According to GGA-PBEsol, Ni2GeSi [Pmc21] has a lowest zone-center optical phonon frequency (negative if imaginary) of 126.8 cm^-1.